Calculated properties

NbCu2 (P63/mmc) was studied in PBEsol, where its softest optical mode frequency at q = 0 (negative if unstable) equals 99.14 cm-1. Within PBEsol, Ba2PtAs2 (C2/m) is found to have a softest optical mode frequency at q = 0 (negative if unstable) of 39.98 cm-1. Within SevenNet-0 (machine-learned potential), TlNbOF4 (C2, monoclinic) is found to have a softest optical mode frequency at q = 0 (negative if unstable) of 16.74 cm-1. Zr2TaSiC4 (P3m1, trigonal) was studied in PBEsol, where its softest optical mode frequency at q = 0 (negative if unstable) equals 52.68 cm-1. TiMo8 (C2/m, monoclinic) was studied in EAM (force field), where its softest optical mode frequency at q = 0 (negative if unstable) equals 164.1 cm-1. Ag3Zn3In (P6_3/m, hexagonal) was studied in PBEsol, where its softest optical mode frequency at q = 0 (negative if unstable) equals 63.17 cm-1. Hf2Ni2Zn3 (C2/m, monoclinic) was studied in PBEsol, where its softest optical mode frequency at q = 0 (negative if unstable) equals 106.7 cm-1. Y2Pt2Bi (P4/mbm, tetragonal) was studied in PET-OMAD-S (machine-learned potential), where its softest optical mode frequency at q = 0 (negative if unstable) equals 57.24 cm-1. Within EAM (force field), Pd2NiAu (P4/mmm, tetragonal) is found to have a softest optical mode frequency at q = 0 (negative if unstable) of 80.80 cm-1. Within rVV10, HgPtCl6 (C2/m, monoclinic) is found to have a softest optical mode frequency at q = 0 (negative if unstable) of 43.78 cm-1. Within PBEsol, Mn3Zn2Ga2 (C2/m, monoclinic) is found to have a softest optical mode frequency at q = 0 (negative if unstable) of 113.3 cm-1. Within PBEsol, YZr5Zn6 (Immm, orthorhombic) is found to have a softest optical mode frequency at q = 0 (negative if unstable) of 44.38 cm-1. MgWRh2 (P4/mmm, tetragonal) was studied in PBEsol, where its softest optical mode frequency at q = 0 (negative if unstable) equals 136.4 cm-1. MnFeAl2 (Cmcm, orthorhombic) was studied in PBEsol, where its softest optical mode frequency at q = 0 (negative if unstable) equals 62.61 cm-1. Hf2WIrO8 (Cmm2, orthorhombic) was studied in MACE-MPA-0 (machine-learned potential), where its softest optical mode frequency at q = 0 (negative if unstable) equals 72.37 cm-1. Within PET-OMat-S+D3(BJ) (machine-learned potential), ZrSHCl (R3m) is found to have a softest optical mode frequency at q = 0 (negative if unstable) of 186.2 cm-1.